First-principles data

crystal, symmetry, functional, result
TaFeZn, "R-3m, #166", r2SCAN, dNN(Fe–Fe) 2.37 angstrom; dNN(Zn–Zn) 2.44 angstrom; dNN(Fe–Zn) 2.47 angstrom; dNN(Ta–Fe) 2.80 angstrom
Ta2VPd8, "C2/m, #12", r2SCAN, dNN(Ta–Pd) 2.66 angstrom; dNN(V–Pd) 2.73 angstrom
RbCeAlS4, P21/m, r2SCAN+rVV10, dNN(Al–S) 2.21 angstrom; dNN(Ce–S) 2.73 angstrom; dNN(Rb–S) 3.22 angstrom
Mg3Mn2Al18, "Fd-3m, #227", r2SCAN, dNN(Mn–Al) 2.55 angstrom; dNN(Al–Al) 2.70 angstrom; dNN(Mg–Al) 3.09 angstrom; dNN(Mg–Mg) 3.12 angstrom
Cu3P8S6Cl3, "Pnma, #62", r2SCAN, dNN(P–S) 2.08 angstrom; dNN(Cu–P) 2.21 angstrom; dNN(Cu–Cl) 2.29 angstrom
CsCaTiBr6, "C2, #5", r2SCAN+U+rVV10, dNN(Ti–Br) 2.59 angstrom; dNN(Ca–Br) 2.86 angstrom; dNN(Cs–Br) 3.56 angstrom
RbBr2F, "P4/mmm, #123", r2SCAN+rVV10, dNN(Br–Br) 2.36 angstrom; dNN(Br–F) 2.47 angstrom; dNN(Rb–F) 2.81 angstrom
Ba3Ga3Si, "Imm2, #44", r2SCAN, dNN(Ga–Si) 2.49 angstrom; dNN(Ga–Ga) 2.56 angstrom; dNN(Ba–Ga) 3.49 angstrom; dNN(Ba–Si) 3.49 angstrom
CoPt, "Pmma, #51", r2SCAN, dNN(Co–Pt) 2.61 angstrom
Zr3GaN, "Cmcm, #63", r2SCAN, dNN(Zr–N) 2.27 angstrom; dNN(Zr–Ga) 2.81 angstrom
Ca2BiAlO6, "P2_1/c, #14", r2SCAN, dNN(Al–O) 1.93 angstrom; dNN(Bi–O) 2.09 angstrom; dNN(Ca–O) 2.33 angstrom
C18H14Br4N2O6, "P-1, #2", r2SCAN+rVV10, dNN(H–O) 0.97 angstrom; dNN(H–N) 1.07 angstrom; dNN(C–H) 1.08 angstrom; dNN(C–O) 1.25 angstrom; dNN(C–C) 1.38 angstrom; dNN(C–Br) 1.89 angstrom